r²SCAN run on Co substitution for Mo at the (112)[1-10] symmetric tilt GB in C11b-type MoSi2, solute at its minimum-energy site, area per solute 0.82 nm² finished: shortest Co-Si distance from the solute = 2.34 angstrom, shortest Co-Mo distance from the solute = 2.97 angstrom, Bader charge of solute Co = -0.32 e, Hirshfeld magnetic moment of the Co solute = 0.00 Bohr magnetons, atomic volume of the Co solute (Voronoi) = 13.0 Å3